With r²SCAN+rVV10, we obtain for RbTe4 (space group P21/c) a frequency of the softest optical mode at the Brillouin-zone center of 23 cm-1 and a frequency of the highest optical mode at the Γ point (LO–TO splitting included) of 166 cm-1.
Calculations on BiOI (space group I4/mmm, no. 139) with r²SCAN+rVV10 yield a frequency of the softest optical mode at the Brillouin-zone center of 46 cm-1, a frequency of the highest optical mode at the Γ point (LO–TO splitting included) of 499 cm-1 and a mean polar phonon frequency of 51 cm-1.
With r2SCAN meta-GGA, we obtain for ThBC (space group Cmcm, no. 63) a frequency of the softest optical mode at the Brillouin-zone center of -262 cm-1 and a maximum phonon frequency ω_max at the Gamma point (no NAC) of 945 cm-1.
With r²SCAN+rVV10, we obtain for CsGeClF2 (space group P2_1/m, no. 11) a frequency of the softest optical mode at the Brillouin-zone center of 30 cm-1, a frequency of the highest optical mode at the Γ point (LO–TO splitting included) of 564 cm-1 and a mean polar phonon frequency of 71 cm-1.
With r²SCAN+rVV10, we obtain for Zn2P2S6 (space group C2/m) a frequency of the softest optical mode at the Brillouin-zone center of 57 cm-1 and a frequency of the highest optical mode at the Γ point (LO–TO splitting included) of 603 cm-1.
Calculations on IrICl2 (space group C2/m, no. 12) with r²SCAN+rVV10 yield a frequency of the softest optical mode at the Brillouin-zone center of 68 cm-1 and a frequency of the highest optical mode at the Γ point (LO–TO splitting included) of 317 cm-1.
Calculations on rhombohedral Pb3(PO4)2 with r²SCAN+rVV10 yield a frequency of the softest optical mode at the Brillouin-zone center of -20 cm-1 and a frequency of the highest optical mode at the Γ point (LO–TO splitting included) of 1103 cm-1.
Calculations on Zr4CN3 (space group P4/mmm, no. 123) with r2SCAN meta-GGA yield a frequency of the softest optical mode at the Brillouin-zone center of 149 cm-1 and a maximum phonon frequency ω_max at the Gamma point (no NAC) of 550 cm-1.
With r²SCAN+rVV10, we obtain for gamma-LiAlO2 a frequency of the softest optical mode at the Brillouin-zone center of 123 cm-1 and a frequency of the highest optical mode at the Γ point (LO–TO splitting included) of 945 cm-1.
With r²SCAN+rVV10, we obtain for Rb2HfAs2 (space group Ibam, no. 72) a frequency of the softest optical mode at the Brillouin-zone center of 49 cm-1 and a frequency of the highest optical mode at the Γ point (LO–TO splitting included) of 240 cm-1.
With r²SCAN+rVV10, we obtain for CsAuSe (space group Cmcm, no. 63) a frequency of the softest optical mode at the Brillouin-zone center of 14 cm-1 and a frequency of the highest optical mode at the Γ point (LO–TO splitting included) of 240 cm-1.
With r²SCAN+rVV10, we obtain for Ca(SCN)2 (space group P4_2/nmc, no. 137) a frequency of the softest optical mode at the Brillouin-zone center of 70 cm-1 and a frequency of the highest optical mode at the Γ point (LO–TO splitting included) of 2113 cm-1.
Calculations on TlTaCl6 (space group C2/c, no. 15) with r²SCAN+rVV10 yield a frequency of the softest optical mode at the Brillouin-zone center of 22 cm-1 and a frequency of the highest optical mode at the Γ point (LO–TO splitting included) of 383 cm-1.
With r²SCAN+rVV10, we obtain for Ba2CaSb2 (space group P-3m1, no. 164) a frequency of the softest optical mode at the Brillouin-zone center of 58 cm-1, a frequency of the highest optical mode at the Γ point (LO–TO splitting included) of 157 cm-1 and a mean polar phonon frequency of 103 cm-1.
Calculations on ZnTe with r²SCAN+rVV10 yield a frequency of the softest optical mode at the Brillouin-zone center of 181 cm-1 and a frequency of the highest optical mode at the Γ point (LO–TO splitting included) of 207 cm-1.
Calculations on Tl2I3Br (space group P21/m) with r²SCAN+rVV10 yield a frequency of the softest optical mode at the Brillouin-zone center of 18 cm-1 and a frequency of the highest optical mode at the Γ point (LO–TO splitting included) of 177 cm-1.